Calculated properties

ωB97X-D3(BJ) run on gaseous PO2F⁻, doublet, anion of: fluorodioxophosphorus finished: zero-point vibrational energy (ZPVE) = 0.266 eV
ωB97X-D3(BJ) run on gaseous NbBr4⁺, singlet, cation of: niobium tetrabromide finished: zero-point vibrational energy (ZPVE) = 0.117 eV, smallest harmonic wavenumber = 79 1/cm, highest ν_harm = 392 1/cm